DFT results

Task: estimate the PET-MAD-S 1.6 (machine-learned potential) result for monoclinic Zr2SiGe (No. 14) (2 + 2 superlattice).
Answer: cell volume per atom 18 Å^3/atom